DFT results

La$_5$Mg in #189 by r²SCAN -> interband ε2 (0.5 eV) 131, interband ε2 (0.75 eV) 71, interband ε2 (1 eV) 55, interband ε2 (1.25 eV) 48, interband ε2 (1.5 eV) 35, interband ε2 (2 eV) 23
Sr2Ag3AuIn4 in P-4m2 by r²SCAN -> interband ε2 (3 eV) 4.4, interband ε2 (5 eV) 4.4
Sc6Zn5Ge in Cmmm by r²SCAN -> interband ε2 (3 eV) 14, interband ε2 (5 eV) 8.2
La$_6$As$_3$PS$_2$ in #12 by r2SCAN+rVV10 -> interband ε2 (0.5 eV) 1.5, interband ε2 (0.75 eV) 0.75, interband ε2 (1 eV) 0.40, interband ε2 (1.25 eV) 0.33, interband ε2 (1.5 eV) 0.55, interband ε2 (2 eV) 4.1
Zr$_{10}$Sn$_7$ in #162 by r²SCAN -> interband ε2 (3 eV) 13, interband ε2 (5 eV) 11
CaLa2Pt9 in R-3m by r²SCAN -> interband ε2 (0.5 eV) 90, interband ε2 (0.75 eV) 43, interband ε2 (1 eV) 31, interband ε2 (1.25 eV) 34, interband ε2 (1.5 eV) 34, interband ε2 (2 eV) 21
BaPdSi$_4$ in #12 by r²SCAN -> interband ε2 (0.5 eV) 19, interband ε2 (0.75 eV) 23, interband ε2 (1 eV) 24, interband ε2 (1.25 eV) 27, interband ε2 (1.5 eV) 25, interband ε2 (2 eV) 21
Nb$_3$WRe in #63 by r²SCAN -> interband ε2 (0.5 eV) 69, interband ε2 (0.75 eV) 43, interband ε2 (1 eV) 49, interband ε2 (1.25 eV) 36, interband ε2 (1.5 eV) 34, interband ε2 (2 eV) 27
La$_2$PdGe$_3$ in #69 by r²SCAN -> interband ε2 (3 eV) 15, interband ε2 (5 eV) 8.9
Mg$_3$RhIn$_3$ in #12 by r²SCAN -> interband ε2 (0.5 eV) 86, interband ε2 (0.75 eV) 61, interband ε2 (1 eV) 48, interband ε2 (1.25 eV) 37, interband ε2 (1.5 eV) 34, interband ε2 (2 eV) 24
Sc$_8$GeSe$_4$S$_3$ in #166 by r²SCAN -> interband ε2 (0.5 eV) 32, interband ε2 (0.75 eV) 8.6, interband ε2 (1 eV) 14, interband ε2 (1.25 eV) 13, interband ε2 (1.5 eV) 7.4, interband ε2 (2 eV) 5.8
Ca2Au4In3 in Cmce by r²SCAN -> interband ε2 (3 eV) 5.5, interband ε2 (5 eV) 5.3
θ-CuGa$_2$ by r²SCAN -> interband ε2 (3 eV) 21, interband ε2 (5 eV) 6.5
TiAlSb in I4/mmm by r²SCAN -> interband ε2 (3 eV) 17, interband ε2 (5 eV) 17
CaLaSe$_2$ in #141 by r2SCAN+rVV10 -> interband ε2 (0.5 eV) 1.4, interband ε2 (0.75 eV) 14, interband ε2 (1 eV) 4.0, interband ε2 (1.25 eV) 1.6, interband ε2 (1.5 eV) 1.1, interband ε2 (2 eV) 2.6
ScCd$_7$ in #63 by r²SCAN -> interband ε2 (3 eV) 16, interband ε2 (5 eV) 2.3
Sr$_2$CoO$_4$ in #139 by r2SCAN+U -> interband ε2 (3 eV) 2.8, interband ε2 (5 eV) 1.8
CrNi$_3$ in #139 by r²SCAN -> interband ε2 (0.5 eV) 132, interband ε2 (0.75 eV) 72, interband ε2 (1 eV) 44, interband ε2 (1.25 eV) 39, interband ε2 (1.5 eV) 34, interband ε2 (2 eV) 35
YAgGa in #44 by r²SCAN -> interband ε2 (0.5 eV) 32, interband ε2 (0.75 eV) 20, interband ε2 (1 eV) 31, interband ε2 (1.25 eV) 44, interband ε2 (1.5 eV) 26, interband ε2 (2 eV) 16
La$_4$N$_2$S in #12 by r²SCAN -> interband ε2 (0.5 eV) 34, interband ε2 (0.75 eV) 22, interband ε2 (1 eV) 20, interband ε2 (1.25 eV) 16, interband ε2 (1.5 eV) 9.9, interband ε2 (2 eV) 5.2
Au$_5$ZnBi in #123 by r²SCAN -> interband ε2 (3 eV) 7.4, interband ε2 (5 eV) 4.9
HfTa$_2$Si in #63 by r²SCAN -> interband ε2 (0.5 eV) 47, interband ε2 (0.75 eV) 39, interband ε2 (1 eV) 36, interband ε2 (1.25 eV) 33, interband ε2 (1.5 eV) 27, interband ε2 (2 eV) 23
Zr$_4$Fe$_5$Al in #123 by r²SCAN -> interband ε2 (0.5 eV) 53, interband ε2 (0.75 eV) 50, interband ε2 (1 eV) 44, interband ε2 (1.25 eV) 37, interband ε2 (1.5 eV) 30, interband ε2 (2 eV) 24
La$_2$WN$_3$ in #71 by r²SCAN -> interband ε2 (0.5 eV) 7.5, interband ε2 (0.75 eV) 2.5, interband ε2 (1 eV) 2.8, interband ε2 (1.25 eV) 3.0, interband ε2 (1.5 eV) 7.0, interband ε2 (2 eV) 10